TaYO₄ (P4̄m2) by LDA (VWN) (remark: doubtful) → effective mass of electrons 0.67 mₑ
monoclinic YLiO₂, -1.2% [010] uniaxial strain by PBEsol → effective mass of electrons 0.48 mₑ
ordered W₀.₇₅Mo₀.₂₅Se₂ (Imm2), -0.5% biaxial strain parallel to (001) by LDA (remark: doubtful) → effective mass of electrons 0.47 mₑ
ordered Ga₀.₇₅Al₀.₂₅P (R3m) by PBE → effective mass of electrons 0.42 mₑ
Ag₇LiO₄ (R3̄m) by mBJ → effective mass of electrons 0.83 mₑ
ordered ZnS₀.₅Se₀.₅ (P3m1), +0.5% biaxial strain parallel to (0001) by PBE → effective mass of electrons 0.13 mₑ
ZnTlY₃P₄ (P4̄3m), -1.6% [111] uniaxial strain by PBE → effective mass of electrons 0.67 mₑ
Ga₂ScYO₆ (P3̄m1), -3% biaxial strain parallel to (101̄0) by r2SCAN → effective mass of electrons 0.39 mₑ
CoVSi (F4̄3m) by PBEsol → effective mass of electrons 0.32 mₑ
Mo₃WSeTe₇ (P3m1) by r2SCAN+rVV10 (remark: doubtful) → effective mass of electrons 0.49 mₑ
Sn3GeO8 (Pmmm), +0.75% shear strain between [001] and [010] by revPBE+D3 → effective mass of electrons 0.22 mₑ
HfPbO₃ (Amm2), +2.4% biaxial strain in (100), no Poisson relaxation by GLLB-SC → effective mass of electrons 0.41 mₑ
rhombohedral AlLaO₃ (R3̄c), +1.5% [112̄0] uniaxial strain by PBEsol → effective mass of electrons 0.67 mₑ
ordered In₀.₈Al₀.₂P (Cm), fixed In₄AlAs₅ cell by PBEsol → effective mass of electrons 0.04 mₑ
Mg4GeSiO8 (F-43m) by PBEsol → effective mass of electrons 0.36 mₑ
HfZr₂Sr₃O₉ (P3̄m1), fixed Ba₃Zr₂HfO₉ cell by PBE → effective mass of electrons 0.53 mₑ
AgSbHf2O6 (R3) by PBE → effective mass of electrons 1.20 mₑ
HgCd₄Mg₃Se₈ (Pm), +2% biaxial strain in (010), no Poisson relaxation by LDA → effective mass of electrons 0.08 mₑ
PbCl₂, 2D form, fixed PbBr₂ cell by optB88-vdW → effective mass of electrons 0.47 mₑ
ordered AlTe₀.₅Se₀.₅ (R3m) by RPBE+D3 (remark: doubtful) → effective mass of electrons 0.43 mₑ
Ca₂Sr₂As₂O (Cmm2), +1% biaxial strain parallel to (100) by r2SCAN → effective mass of electrons 0.31 mₑ
ordered Hg₀.₂₅Cd₀.₇₅S (P3m1), fixed HgZn₃S₄ cell by LDA → effective mass of electrons 0.08 mₑ
WMoNa₄O₈ (F4̄3m) by r2SCAN (remark: doubtful) → effective mass of electrons 7.93 mₑ
HfSr₂GeO₆ (Fm3̄m) by PBE → effective mass of electrons 0.37 mₑ
Zr₃Si₃N₈ (R3) by PBEsol → effective mass of electrons 0.93 mₑ
Ruddlesden–Popper Zr₂Ba₃O₇ by PBE → effective mass of electrons 0.51 mₑ
NaLiCrO4 (Cmcm), +2.25% shear strain between [001] and [100] by PBEsol → effective mass of electrons 5.60 mₑ
Cd3HgZn2S6 (P3m1) by PBE → effective mass of electrons 0.11 mₑ
GaAl2Sb3 (Imm2), +2.25% uniaxial strain along [010] by mBJ (remark: doubtful) → effective mass of electrons 0.22 mₑ
SnCdO₃ (R32), fixed ZnSnO₃ cell by r2SCAN+rVV10 → effective mass of electrons 0.23 mₑ
ordered Sn₀.₅Ge₀.₅O (Cm) by LDA → effective mass of electrons 0.34 mₑ
Al₂InAs₂Sb (Imm2) by r2SCAN → effective mass of electrons 0.09 mₑ